Calculations on ordered MnS0.5Se0.5 (P3m1, #156) with DFT (PBEsol) (remark: doubtful) yield a DOS near EF (about ±0.2 eV) of 0.378 states/eV per atom and a spin polarization P close to the Fermi level of -38.65 %.